DFT results

Calculations on Li<sub>2</sub>ZrGeN<sub>2</sub>O<sub>2</sub> (space group Pmm2, orthorhombic) with r2SCAN+D3(BJ) (remark: doubtful: the cell and its end members may not have kept one structure) yield an excess enthalpy over a mechanical mixture of Pmmn LiGeNO and Pmmn LiZrNO of 123.8 meV per atom.